SbOBr in P4/nmm, +4.5% biaxial strain in the (001) plane, other dimensions held; LDA (VWN); hole conductivity effective mass (directional harmonic mean) 0.934 mₑ
Mo2S2SeTe in P3m1, -3% biaxial strain in the (0001) plane, other dimensions held; r2SCAN+D3(BJ); hole conductivity effective mass (directional harmonic mean) 1.292 mₑ; ΔE vs. the undeformed cell 29.87 meV atom⁻¹; half-trace of the in-plane stress tensor (compression negative) -8.234 GPa
LiCd₂InSe₄ in I-42m, -3% biaxial strain in the (001) plane; r²SCAN; hole conductivity effective mass (directional harmonic mean) 0.358 mₑ; ΔE vs. the undeformed cell 6.574 meV atom⁻¹; half-trace of the in-plane stress tensor (compression negative) -1.289 GPa
PbTaNO2 in P4mm, on the lattice of CaTaNO2; r²SCAN; hole conductivity effective mass (directional harmonic mean) 0.349 mₑ
C6N4 in P21/c, +1.6% biaxial strain in the (010) plane; r2SCAN+D3(BJ) (remark: doubtful); hole conductivity effective mass (directional harmonic mean) 2.220 mₑ
SrAl₂O₄ (strontium aluminate) in Ama2; r²SCAN (remark: doubtful); hole conductivity effective mass (directional harmonic mean) 1.929 mₑ
CaGa4O7 in C2/c, +1% uniaxial strain along [010]; GGA-PBEsol (remark: doubtful); hole conductivity effective mass (directional harmonic mean) 1.693 mₑ
MgCd₃S₂Se₂ in Fmm2; GGA-PBEsol; hole conductivity effective mass (directional harmonic mean) 0.323 mₑ
SiSSe in P2₁/c, +2% uniaxial strain along [001]; rMS-RPBEl (remark: doubtful); hole conductivity effective mass (directional harmonic mean) 2.272 mₑ
zircon-type yttrium orthovanadate; MGGAC (remark: doubtful); hole conductivity effective mass (directional harmonic mean) 4.252 mₑ
C₄H₁₀Se in P1; TASK; hole conductivity effective mass (directional harmonic mean) 4.437 mₑ
Be2Cd3Se3Te2 in R3m; r²SCAN; hole conductivity effective mass (directional harmonic mean) 0.334 mₑ
NaCl (sodium chloride), +2.25% biaxial strain in the (110) plane, other dimensions held; r²SCAN; hole conductivity effective mass (directional harmonic mean) 1.470 mₑ; ΔE vs. the undeformed cell 2.141 meV atom⁻¹; half-trace of the in-plane stress tensor (compression negative) 1.091 GPa
InSbSe₃ in Cmc2₁; r2SCAN+D3(BJ); hole conductivity effective mass (directional harmonic mean) 0.437 mₑ
K₄Li₂AlGaP₄ in I222; DFT-LDA; hole conductivity effective mass (directional harmonic mean) 1.656 mₑ
BaSnZr2O6 in Amm2; WC; hole conductivity effective mass (directional harmonic mean) 2.857 mₑ
PbHgZn2Te4 in P3m1; BEEF-vdW; hole conductivity effective mass (directional harmonic mean) 0.589 mₑ; median optical transition energy 3.141 eV
fcc argon in Fm-3m, at 4.5 GPa; vdW-DF3-opt1 (remark: doubtful); hole conductivity effective mass (directional harmonic mean) 1.422 mₑ
C₁₈H₁₂P₄ in P-1, at 1 GPa; HLE17; hole conductivity effective mass (directional harmonic mean) 1.444 mₑ
BaSrLi₂P₂ in P-3m1; DFT-LDA; hole conductivity effective mass (directional harmonic mean) 0.214 mₑ; Voigt–Reuss–Hill shear modulus 37.06 GPa; E_Hill 89.20 GPa; elastic modulus C11 107.0 GPa; elastic modulus C12 21.23 GPa
HfFe₂Ge in Fm-3m; mBJ; hole conductivity effective mass (directional harmonic mean) 0.356 mₑ
Cs2NpI6 in Fm-3m; MS-PBEl (remark: doubtful); hole conductivity effective mass (directional harmonic mean) 3.341 mₑ
Li₄Sr₄As₃P in Pm; r²SCAN; hole conductivity effective mass (directional harmonic mean) 0.358 mₑ
C₉H₅N in P-1; AK13 (remark: doubtful); hole conductivity effective mass (directional harmonic mean) 6.095 mₑ